Within DFT-r2SCAN, rhombohedral MgHgTe2 (space group R3m, rhombohedral) (temperature: 900, carriers: electrons, doping: 19) is found to have a ratio of the maximum n-type power factor along the best axis to the worst-axis power factor at the same carrier concentration (AMSET, 900 K) of 2.3, a zT_max (n-type, 900 K, assumed κ_lat) of 0.25, an electron deformation potential of 4.1 eV, an electronic dielectric constant supplied to AMSET of 8.5 and a zero-frequency dielectric constant ε(0) given to AMSET of 13.7.